First-principles data

Compound & Symmetry & Functional & Calculated absorption onset energy minus bandgap [eV] & Photon energy at which the direct absorption coefficient reaches 10 μm⁻¹ [eV] & Direct contribution to the absorption coefficient at 589 nm [per μm] & Theoretical maximum power conversion efficiency of a 0.5 μm thick solar cell from direct absorption [%] \\
\hline
Ba$_2$PuO$_5$ & C2/c & r2SCAN shifted to the HSE06 gap & 0.30 & 4.09 & 0.00 & 4.6 \\
RbKCuAs & P2$_1$/m & r2SCAN+rVV10 shifted to the HSE06 gap & 0.34 & 2.45 & 0.40 & 18.1 \\
Mn$_2$InGaO$_6$ & R3 & r2SCAN+U shifted to the HSE06 gap & 0.16 & 1.99 & 22 & 23.2 \\
UP2S7 & Fddd & r2SCAN+rVV10 shifted to the HSE06 gap & 0.09 & 3.75 & 0.00 & 9.6 \\
RbFeTiS$_3$ & Cmcm & r2SCAN shifted to the HSE06 gap & 0.20 & 1.33 & 50 & 26.7 \\
KMnBi & P4/nmm & r2SCAN+rVV10 shifted to the HSE06 gap & 0.06 & 1.96 & 13 & 30.7 \\
ordered SrTe$_{0.25}$S$_{0.75}$ & R$\bar{3}$m & r2SCAN+rVV10 shifted to the HSE06 gap & 0.67 & 3.70 & 0.00 & 4.0 \\
CuInHfTe$_3$ & P2$_1$/m & r2SCAN+rVV10 shifted to the HSE06 gap & 0.26 & 0.93 & 27 & 9.5 \\
BaGa4Te7 & Pmn21 & r2SCAN+rVV10 shifted to the HSE06 gap & 0.29 & 2.45 & 2.1 & 21.9 \\
KNbS$_4$ & C2/c & r2SCAN+rVV10 shifted to the HSE06 gap & 0.17 & 1.94 & 13 & 25.9 \\
SrPH & R3m & r2SCAN shifted to the HSE06 gap & 0.99 & 2.73 & 0.00 & 6.3 \\
RaSr$_2$CoO$_5$ & I4/mcm & r2SCAN+U shifted to the HSE06 gap & 0.09 & 1.70 & 14 & 28.1 \\